Calculated properties

| crystal | space group | method | result |
|---|---|---|---|
| CmCd3P3 | P63/mmc | DFT (r2SCAN) | electrons per atom (filled shells, Cm 6d) 2.1; electrons per atom (filled shells, Cm 5f) 7.2; band centre from the valence band top (filled shells, Cm 5f) -3.69 eV; electrons per atom (filled shells, Cd 4d) 10; band centre from the valence band top (filled shells, Cd 4d) -9.02 eV; electrons per atom (filled shells, P 3p) 4.4 |
| GaLa2P3Pt4 | P-4m2, No. 115 | DFT (r2SCAN) | interband ε2 (0.5 eV) 58; interband ε2 (0.75 eV) 29; interband ε2 (1 eV) 19; interband ε2 (1.25 eV) 12; interband ε2 (1.5 eV) 11; interband ε2 (2 eV) 16 |
| CsCmO3 | Pm-3m, No. 221 | DFT (r2SCAN) | states at the Fermi level per eV per atom of its element (Cm 6d) 0.025; states at the Fermi level per eV per atom of its element (Cm 5f) 1.08; states at the Fermi level per eV per atom of its element (O 2p) 0.84 |
| Ca4SiI4 | C2/m | r²SCAN+rVV10 | mean electron effective mass 0.51 m_e |
| As2PSeY4 | P2/m, No. 10 | DFT (r2SCAN) | interband ε2 (3 eV) 8.8; interband ε2 (5 eV) 8.9 |
| CuMg14CoO16 | Pmmm | r²SCAN+U | mean electron effective mass 4.20 m_e |
| SrY3 | P-6m2, No. 187 | DFT (r2SCAN) | net magnetic moment 0.03 μB/atom |
| Ba3N6Th2U | C2/m, No. 12 | DFT (r2SCAN) | states at the Fermi level per eV per atom of its element (Ba 5d) 0.54; states at the Fermi level per eV per atom of its element (Th 6d) 0.16; states at the Fermi level per eV per atom of its element (Th 5f) 0.040; states at the Fermi level per eV per atom of its element (U 6d) 0.050; states at the Fermi level per eV per atom of its element (U 5f) 0.27; states at the Fermi level per eV per atom of its element (N 2p) 0.019 |